First-principles data

- otherwise hydrogen-terminated Si(110) surface, band of the Si-H stretch of SiH bonded to three Si (2 modes per cell) at the reacting site before the step SiH2Cl2(g) → SiH2Cl* + Cl* (at two bonded surface atoms (bare Si and bare Si)), 1.3 nm² cell: DFT-PBEsol harmonic wavenumber (intensity-weighted mean) 2082 cm-1